Calculated properties

CdMgSe2 [P4/mmm] / DFT (LDA) / volume: 21 Å³/atom
BaTiN2 [P4/nmm, no. 129] / DFT (LDA) / theoretical band gap: 0.4 eV
LiYCu4 [F-43m, no. 216] / DFT-HSE06 / volume: 15 Å³/atom
CaHfN2 [I4_1/amd, no. 141] / DFT-HSE06 / theoretical smallest direct gap: 1.045 eV